First-principles data

PuCo$_{2}$Si$_{2}$ in Fmmm, neutral Co-on-Pu antisite, 30-atom host supercell, chemical potentials taken from the elemental phases | GAM (remark: doubtful: it includes the strain energy of another functional's geometry) | defect formation enthalpy ΔH$_{f}$: 3.43 eV
PdAg in P-6m2, neutral Ag-on-Pd antisite, 36-atom cell, Pd-rich | r2SCAN+SOC | defect formation enthalpy ΔH$_{f}$: 0.13 eV
Ge$_{3}$Si$_{6}$C in Imm2, neutral Ge monovacancy (site 3 of 3), 50-atom host supercell, chemical potentials taken from the elemental phases | PET-OMAD-S (machine-learned potential) | defect formation enthalpy ΔH$_{f}$: 2.03 eV
Pd$_{9}$Cu$_{2}$Zn in P4/mmm, neutral Pd monovacancy (site 1 of 4), 48-atom host supercell, chemical potentials taken from the elemental phases | GGA-PBEsol | defect formation enthalpy ΔH$_{f}$: 1.27 eV
Al$_{2}$NP in P3m1, neutral N monovacancy (site 2 of 2), 32-atom host supercell, chemical potentials taken from the elemental phases | MACE-MPA-0 (machine-learned potential) | defect formation enthalpy ΔH$_{f}$: 4.16 eV
Nb$_{3}$WSe$_{8}$, neutral W-on-Nb antisite (site 3 of 3) in a sheet, 36-atom host supercell, chemical potentials taken from the elemental phases | TM (remark: doubtful: it includes the strain energy of another functional's geometry) | defect formation enthalpy ΔH$_{f}$: 1.13 eV
MgSc$_{2}$Pt$_{2}$ in P4/mbm, neutral Pt monovacancy, 30-atom host supercell, chemical potentials taken from the elemental phases | r²SCAN | defect formation enthalpy ΔH$_{f}$: 2.42 eV
La2Pd3Ge5 in C2/c, neutral Ge-on-Pd antisite (5-fold site), 40-atom cell, from the pure elements | r²SCAN | defect formation enthalpy ΔH$_{f}$: 1.91 eV
Sc6PdSi2 in P31m, neutral Pd-on-Sc antisite (4-fold site), 27-atom cell, from the pure elements | GGA-PBEsol | defect formation enthalpy ΔH$_{f}$: -1.14 eV
LaRhPd$_{2}$Al$_{4}$ in R$\bar{3}$m, neutral La monovacancy, 32-atom host supercell, chemical potentials taken from the elemental phases | PET-OMat-S (machine-learned potential) | defect formation enthalpy ΔH$_{f}$: 3.33 eV
Ga$_{6}$P$_{5}$Sb in P3m1, neutral Ga monovacancy (site 5 of 6), 48-atom host supercell, chemical potentials taken from the elemental phases | LDA (remark: doubtful: it includes the strain energy of another functional's geometry) | defect formation enthalpy ΔH$_{f}$: 3.41 eV
barium hexafluoroplumbate in R$\bar{3}$m, neutral F monovacancy, 24-atom host supercell, chemical potentials taken from the elemental phases | r²SCAN | defect formation enthalpy ΔH$_{f}$: 3.14 eV
LaZn$_{2}$GaGe in P4/nmm, neutral Ga monovacancy, 40-atom host supercell, chemical potentials taken from the elemental phases | HSE (remark: doubtful: it includes the strain energy of another functional's geometry) | defect formation enthalpy ΔH$_{f}$: 1.27 eV
TaSn$_{2}$Pt$_{2}$Se$_{10}$ in P$\bar{3}$m1, neutral Ta-on-Sn antisite, 45-atom host supercell, chemical potentials taken from the elemental phases | HSE06+D3(BJ) (remark: doubtful: it includes the strain energy of another functional's geometry) | defect formation enthalpy ΔH$_{f}$: -0.87 eV
Ti$_{4}$N$_{3}$ in Cmmm, neutral Ti interstitial, 28-atom supercell, N-rich conditions | rev-vdW-DF2 (remark: doubtful: it includes the strain energy of another functional's geometry) | defect formation enthalpy ΔH$_{f}$: 9.99 eV
Zn$_{6}$SSe$_{2}$Te$_{3}$ in P3m1, neutral Zn monovacancy (site 1 of 6), 36-atom host supercell, chemical potentials taken from the elemental phases | r²SCAN | defect formation enthalpy ΔH$_{f}$: 2.49 eV